First-principles data

compound	symmetry	system	method	nearest-neighbor H-S distance (charge state 0) [angstrom]	nearest-neighbor H-S distance (charge state -1) [angstrom]
3R-MoS2	R3m, #160	hydrogen interstitial	r2SCAN+rVV10	1.39	1.42